compound	symmetry	system	functional	result
BiMgSbSe4	C2/m	uniaxial ε_[100] = +2%, ε⊥ = 0	DFT (PBEsol)	computed Eg (direct) 1.112 eV
GaSb	I-4m2	at 1.5 GPa	DFT-LDA	density of electronic states g(E) within roughly 0.2 eV on either side of the Fermi level 0.387 states/eV per atom; mean Fermi speed 12.04 10⁵ m/s